DFT results

With PBEsol ΔSCF on HSE06 geometries, we obtain for a Si atom (bonded to 1 O at 1.64 Å, 1 S at 2.03 Å and 2 Ge at 2.43 to 2.44 Å; bonded to the added S; at the Si0.75Ge0.25/SiO2 interface at the channel's lower face) at a Si dangling bond (backed by two Ge and one O) with added S (charge -1; 0.9 Å into the amorphous SiO2 from the Si0.75Ge0.25/SiO2 interface at the channel's lower face) in a stack of HfO2/SiO2 on Si0.75Ge0.25(001) strained to Si (remark: atoms' shifts narrowly missed their lab check; one small model of the interface; the alloy is an ordered stand-in; the frozen core made Si's shifts 12% too large in test molecules) a Si 2p BE shift vs. the same atom without the defect of -0.30 eV, a ΔEB^initial(Si 2p) vs. the same atom without the defect of -0.19 eV and a final-state contribution to the Si 2p core-level shift relative to the same atom without the defect of -0.11 eV.
Calculations on a Si atom (bonded to 4 O at 1.58 to 1.81 Å; 2.4 Å from the defect's centre; 4.5 Å into the amorphous SiO2 from the interface) at an O vacancy (charge +2; 2.9 Å into the amorphous SiO2 from the interface) in a stack of a-Al2O3 on a-SiO2 with PBEsol ΔSCF on HSE06 geometries (remark: atoms' shifts narrowly missed their lab check; one small model of the interface; a final state kept from drawing electrons into an empty level; the frozen core made Si's shifts 12% too large in test molecules) yield a ΔBE(Si 2p) vs. the interior mean of defect-free amorphous SiO2 of 2.47 eV, an initial-state Si 2p CLS vs. the mean line of the defect-free a-SiO2 interior of 2.58 eV and a final-state shift ΔEFS(Si 2p) vs. the mean line inside a-SiO2 without the defect of -0.11 eV.